Calculated properties

Formula; Space group; System; Method; Remark; Result
rhombohedral CaI2; R-3m; Se-for-I substitution (Se(I)), 1/24 substitution; LDA; -; total spin moment m_s of the cell 1 μB
rhombohedral Y8GaGe3Te4; R-3m; Si-for-Ge substitution (Si(Ge)), 1/6 substitution; r²SCAN; -; "lattice constant a 8.456 Å; c lattice constant 21.49 Å; ⟨d_NN⟩ (dopant site, 6-fold coordination) 2.898 Å; atomic volume change ΔΩ/Ω_0 -0.112 %"
monoclinic BaZnBiSb; C2/m; neutral Sb-on-Bi antisite (Sb(Bi)), pure-element reservoirs, 32-atom supercell; HSE; doubtful: it includes the strain energy of another functional's geometry; E_form -0.10 eV
monoclinic Li2TaO3; C2/m; -; SevenNet-0 (machine-learned potential); -; compression modulus 95 GPa